Computed values

At the r2SCAN level, calcium orthostannate in Pbam, #55 shows a net magnetization of 0.00 μB/atom.
At the r2SCAN level, FeSi-type OsSi in P213 shows a net magnetization of 0.00 μB/atom.
According to r²SCAN+rVV10, Rb2YbI2Cl2 in I4/mmm, #139 has a net magnetization of 0.00 μB/atom.
At the r2SCAN level, Na4Mg3Sb2O10 in C2/m shows a net magnetization of 0.00 μB/atom.